DFT results

[PET-OMat-S+D3(BJ) (machine-learned potential)] ordered WSe1.5Te0.5 (space group P-3m1), P-3m1 ordered phase, 20% dissimilar pairs: E_f = -0.42 eV per atom
[r2SCAN meta-GGA] Cd3Mg4O7 (space group Imm2), uniaxially strained by -1% along [010]: mean atomic volume = 13.6 A^3/atom
[SCAN] Al8Cu3Ir (space group C222), ε_biax = +2% in the (001) plane: density of states within about 0.4 eV of the Fermi energy = 0.388 states/eV per atom
[DFT (PBEsol)] CaO6SrTi2 (space group Amm2): mean atomic volume = 11.7 A^3/atom
[DFT (PBEsol)] ordered InP0.25As0.75 (space group R3m): E_f = -0.19 eV per atom
[DFT (PBE)] AlInN4Y2 (space group Cm) (remark: doubtful): m_h* (harmonic average over directions) = 0.612 mₑ
[MACE-MPA-0 (machine-learned potential)] Ga2LaO6Y (space group P4/mmm): mean atomic volume = 11.7 A^3/atom
[DFT (PBE)] CoNa2O4Sn (space group C2/m), ε_biax = -1% in the (001) plane (remark: doubtful): m_h* (harmonic average over directions) = 4.842 mₑ